| compound | space group | theory | magnetization M [μB/atom] |
|---|---|---|---|
| CaTiNiPtBi2 | I2_12_12_1, #24 | r2SCAN meta-GGA | 0.00 |
| RhTe2 | R-3m, #166 | r2SCAN meta-GGA | 0.00 |